Formula & Symmetry & System & Method & Remark & E$_{vac}$ − E$_F$ [eV] \\
\hline
MoPt$_6$Ni$_5$ & - & (001)-oriented slab, approximately 11 Å in thickness, {110}-oriented in the parent tetragonal frame, palladium in place of the outermost nickel & DFT (LDA) & - & 5.5 \\
(110) Hf$_2$Zr$_2$NbN$_5$ surface & I4mm & t$_{film}$ = 6.7 Å & hybrid DFT (HSE06) & doubtful & 2.1 \\
LaAuGaAl2 & Imm2 & (100) surface, 4.3 Å film & DFT (PBEsol) & - & 4.2 \\
Ta$_4$WRu & - & (110)-oriented slab, ~9 Å thick & DFT (PBEsol) & - & 4.7 \\
Cu2Sn3 & P63/mmc & (0001) surface, 6.3 Å film & DFT (LDA) & - & 4.3 \\
Ir2NiGe4 & C2/m & (110) surface, 10.1 Å film & hybrid DFT (HSE06) & - & 4.7 \\
(110) MgYPt$_2$ surface & P4/mmm & t$_{film}$ = 9.8 Å & TM & - & 3.7 \\
HfPd8Al2 & Immm & (001) surface, 6.1 Å film & DFT (PBEsol) & - & 4.8 \\
IrRh$_4$ & - & (110)-oriented slab, ~8 Å slab cut parallel to the {210} planes of the cubic parent structure & HSE12s & - & 4.6 \\
(10$\bar{1}$0) AsTe$_2$ surface & P$\bar{3}$m1 & t$_{film}$ = 14.3 Å & DFT (PBEsol) & - & 4.6 \\
TaAu5 & P-62m & (10-10) surface, 12.8 Å film & optB88-vdW & - & 5.2 \\
(110) TaWMo$_2$ surface & P4/mmm & t$_{film}$ = 9.0 Å & DFT (PBEsol) & - & 4.7 \\
Co3Sn4 & R-3m & (0001) surface, 8.8 Å film & optPBE-vdW & - & 4.2 \\
(100) RuCoNi surface & C2/m & t$_{film}$ = 5.2 Å & DFT (r2SCAN) & - & 4.3 \\
(101) PdNiSn$_4$ surface & P4/mmm & t$_{film}$ = 7.3 Å & DFT (PBEsol) & - & 4.4 \\
(100) Mg$_7$InSn$_2$ surface & I4/mmm & t$_{film}$ = 7.2 Å & r2SCAN+D3(BJ) & - & 4.0 \\